HISS gives a Si dangling bond (backed by two Si and one Ge, a model of the Pb1 centre) near the interface of SiO2 on Si0.5Ge0.5(001) strained to Si (1.0 Å into the Si0.5Ge0.5 from interface 1, total charge +1, reaction: Si-H + H in a bond of the channel → bare Si + H2) (remark: one path at one site in one model; the reactants have a lower arrangement; the same calculation in HSE06 missed its lab check) a relative IS energy (reference: neutral dangling bond alone + H<sub>2</sub> gas + hole at E<sub>v</sub> of Si<sub>0.5</sub>Ge<sub>0.5</sub>) of 0.17 eV.